Computed values

DFT-r2SCAN run on V3Mn2ReCo3Pt3 [P-1, No. 2] (remark: doubtful) finished: E_f = -0.4 eV per atom
MS0 run on CaIn5O8 [F-43m], neutral Ca vacancy, 56-atom cell finished: average DOS within approximately ±0.4 eV of the Fermi level = 0.039 states/eV per atom
AM05 run on ScNi9Ge2 [P4/mmm, No. 123], substitutional Sn impurity at the Ge site (SnGe), 1 out of 8 (remark: doubtful: it includes the strain energy of another functional's geometry) finished: substitution energy = 0.6 eV
DFT-PBEsol run on ε-Fe2N, substitutional O impurity at the N site (ON) (site 1 of 2), 1 out of 9 finished: average DOS within approximately ±0.4 eV of the Fermi level = 1.047 states/eV per atom, DOS spin polarization near EF = -42.19 %, total magnetization of the cell = 27.85 μ_B, highest spin magnetic moment among all atomic sites = 1.994 μ_B
DFT (LDA) run on α-PbO2 (010) [Pbcn, No. 60], 11.9 Å thick (remark: doubtful: it includes the strain energy of another functional's geometry) finished: E_surf = 1.3 J/m²
DFT-HSE06 run on RuIrCo3, (010)-oriented slab, slab thickness of about 7 Å, indexed in the ordered cell, Co atoms nearest the surface replaced with Ni finished: magnetic moment = 1.5 μB/atom
HSEsol run on Mg7In4Sn [P-3m1] finished: average DOS within approximately ±0.4 eV of the Fermi level = 0.295 states/eV per atom
DFT-r2SCAN run on In2Ga2AlAs5 [I-4m2, No. 119], substitutional Zn impurity at the In site (ZnIn), 1 out of 6 finished: cell parameter a = 4.090 angstrom, cell parameter along the c axis = 29.33 angstrom, ⟨dNN⟩ (dopant site, 4-fold coordination) = 2.459 angstrom, per-atom volume change ΔV/V0 = -1.684 %
HSEsol run on MgZr6Bi2 [P31m, No. 157], neutral native Mg interstitial (Mg_i), calculated in a cell of 27 atoms finished: average DOS within approximately ±0.4 eV of the Fermi level = 0.543 states/eV per atom
DFT-PBEsol run on ZrPd14Au [P4/mmm, No. 123], neutral interstitial C (C_i), vs. pure elements, 32 atoms/cell finished: E_form = 0.6 eV
DFT-HSE06 run on CuO2Br (11-20) [R-3m, No. 166], 6.3 Å thick (remark: doubtful) finished: work function φ = 6.3 eV
DFT-PBEsol run on InGa3PSb3 [P1, No. 1] (remark: doubtful: it relaxed to a cell whose proportions differ from the given one's by over 8%) finished: lowest zone-center optical phonon frequency (negative if imaginary) = 35.78 cm-1